Computed values

WP2 deposited on GaN (10-10) was studied in r²SCAN, where its areal energy density of the interface equals 1.64 J m-2.
WNi4 deposited on Cd2SeTe (001) was studied in r²SCAN, where its areal energy density of the interface equals 1.30 J m-2.